Formula & Space group & Theory & Remark & Result \\
\hline
PuPb₂Rb₃S₆ & C2/m & r2SCAN+rVV10 shifted to the HSE06 gap & - & refractive index at 589 nm (at 27° from c) 2.43; refractive index at 589 nm (at 27° from b) 2.56; refractive index at 589 nm (nearly perpendicular to the bc plane) 2.62 \\
ScIr2In & P4/mmm & r2SCAN & metallic, and in good metals electrons carry most of the heat & electronic thermal conductivity by Wiedemann Franz at 300 K 71 W/(m K); bulk over shear modulus 2.59; longitudinal sound speed 4.60 km/s; transverse sound speed 2.32 km/s; mean sound speed 2.61 km/s; Debye temperature 305 K; minimum lattice thermal conductivity 0.79 W/(m K) \\
Ba2UNpO6 & P-1 & r2SCAN+U & - & hole mass (at 12° from [1−10]) 1.8 m_e; hole mass (at 5° from [110]) 2.2 m_e; hole mass (at 12° from the normal to the ab plane) 7.9 m_e \\
PbPd₆Th & P4/mmm & r2SCAN & - & field gradient Vzz (Th) 5.25 ×10²¹ V/m²; field gradient's asymmetry (Th) 0.00; quadrupole coupling size (Th) 395 MHz; highest NQR line (Th) 118 MHz \\
CuLa₂AsS₅ & Cmc2₁ & r2SCAN & - & distance to the next valence band 0.50 eV \\
IrTiP & Pnma & r2SCAN & - & states at Fermi level with spin-orbit coupling 0.20 per eV per atom; cohesive energy with spin-orbit coupling 5.93 eV/atom \\
Ga₂IrRu & Fm-3m & r2SCAN & - & interband ε2 (0.5 eV) 25; interband ε2 (0.75 eV) 9.5; interband ε2 (1 eV) 4.5; interband ε2 (1.25 eV) 3.3; interband ε2 (1.5 eV) 4.0; interband ε2 (2 eV) 9.3 \\
C₆H₅BrN₂ & P2₁/c & r2SCAN+rVV10 & - & elastic constant (C44) 10.0 GPa; elastic constant (C55) 6.5 GPa; elastic constant (C66) 1.1 GPa; elastic constant (C15) -0.5 GPa; elastic constant (C25) 1.3 GPa; elastic constant (C35) 9.8 GPa \\
B32 TlNa & - & r2SCAN & - & colour CIELAB (L*) 87; colour CIELAB (a*) 2; colour CIELAB (b*) 4; colour CIELAB (C*) 4 \\
Pt₃Co₂Fe₂ & Cmmm & r2SCAN & - & mean Bader charge (Fe) 0.73 e; mean Bader charge (Co) 0.38 e; mean Bader charge (Pt) -0.74 e \\
C₇H₁₂Cl₆N₆O₆ & C2 & r2SCAN+rVV10 & - & elastic constant (C44) 16.8 GPa; elastic constant (C55) 11.9 GPa; elastic constant (C66) 5.4 GPa; elastic constant (C15) 2.1 GPa; elastic constant (C25) 6.2 GPa; elastic constant (C35) 10.0 GPa \\
Pt₃Ni₂ & P-1 & r2SCAN & - & electrons per atom (filled shells, Ni 3d) 8.7; band centre from the Fermi level (filled shells, Ni 3d) -2.22 eV; electrons per atom (filled shells, Pt 5d) 9.0; band centre from the Fermi level (filled shells, Pt 5d) -3.64 eV \\